First-principles data

When Ca on Ga's site next to Mn on Ga's site in wurtzite GaN (space group P63mc) (net spin 2 μB at charge +1 and 3 μB at charge 0) is calculated with r2SCAN (remark: such energies were too low in their lab check), the vertical transition energy for radiative electron capture, initial charge state +1 is 0.93 eV, the E_opt (vertical), electron photoionization to the conduction band from charge 0 is 2.16 eV, the vertical luminescence energy for valence-band hole capture, initial defect charge 0 is 0.21 eV and the vertical hole photoionization energy of the defect in charge state +1 is 1.43 eV. We ran HSE06 on r2SCAN geometries on an O atom (bonded to 1 Ga and 2 Zn; 3.04 Å from the defect) at interstitial H (charge -1; as a hydroxyl; nearest metals Ga at 2.5 Å, Zn at 2.5 Å, In at 3.0 Å, In at 3.0 Å and Ga at 3.0 Å) in amorphous InGaZnO_x (In/Ga/Zn molar ratio 1/3/6) (remark: such values missed their lab check; a learned potential made the glass; it may ionize in a larger cell; metals trap two of the electrons, and in HSE06 such forms are almost never as stable as charge +1) and found that its C_Q(¹⁷O) is 4.05 MHz. We ran DD-PBE0 on HSE06 geometries on an arsenic monovacancy neighboring a substitutional carbon impurity at the arsenic site in GaAs (charge +1, spin 1/2, about Cs symmetry, nucleus: C with 4 Ga at 1.98 to 2.08 Å, part of the defect, 6.28 Å from the atom with the most spin) (remark: this charge is never the stable one) and found that its isotropic ¹³C hyperfine coupling constant is 1.89 MHz, its b(¹³C) (where A∥ = a + 2b) is 0.30 MHz and its integrated spin magnetization in the atom's Voronoi volume is 0.002 electrons. When the reaction SiH3* → SiH2* + H* (further dissociation; following SiH3(NiPr2) → SiH3* + NiPr2*; the grafted Si is bonded to one O of the surface) on clean monoclinic HfO2(-111) (computational cell spanning 1.31 nm^2) is calculated with RPBE//r2SCAN+rVV10 (remark: not checked against measurements), the reaction energy is 0.96 eV and the reaction energy (to the product, at the best site found) is -0.20 eV. We ran r2SCAN+rVV10 on the reaction Ta(NtBu)(NEt2)3 → Ta(NtBu)(NEt2)2* + NEt2* (dissociative adsorption) on bare α-Al2O3(0001) (computational cell spanning 1.37 nm^2) (remark: charges from the smooth valence density) and found that its QTAIM charge on the reacting O atom at the transition state is -1.57 e, its QTAIM charge on the reacting Al atom at the transition state is 2.46 e, its QTAIM charge on the reacting Ta atom at the transition state is 2.47 e and its QTAIM charge on the reacting N atom at the transition state is -1.44 e. When the ligand transfer F* + AlCl(CH3)2 → CH3* + AlFCl(CH3), which hands CH3 to the added Zr atom (originally bonded to 6 F) on β-phase ZrF4(100) with a single added ZrF4 unit (in-plane supercell area: 1.54 nm2) is calculated with r2SCAN+rVV10 (remark: this method missed its lab check on barriers; a higher saddle may lie on the way; a lower path may exist; a surface atom is also pulled from its site; the product has a lower form), the overall barrier including desorption (largest rise from any state to a later one) is 3.04 eV. We ran r2SCAN on an O atom (bonded to 3 Ga; 3.02 Å from the defect) at interstitial H (charge -1; as a hydroxyl; nearest metals Ga at 2.4 Å, Ga at 2.5 Å, Ga at 2.6 Å, Ga at 3.1 Å and Ga at 3.2 Å) in amorphous Ga-Zn oxide (Ga:Zn = 5:1) (remark: not checked against measurements; a learned potential made the glass; metals trap two of the electrons; includes a lasting rearrangement of the glass; without the cell's charged background, about 0.2 eV higher per unit of positive charge; with the core hole its sign may differ) and found that its initial-state O 1s core-level binding energy shift relative to the O average in the defect-free film is 0.15 eV and its initial-state ΔBE(O 1s) vs. the same atom without the defect is -0.36 eV. We ran ωB97X-D3(BJ) on the reactant complex of the gas-phase protolysis ZrCl4 + PH3 → Zr(PH2)Cl3 + HCl (singlet) and found that its separation of the hydrogen and chlorine atoms between which the reaction forms a bond is 3.63 Å and its Mayer bond index of the H-Cl bond that the reaction creates is 0.00.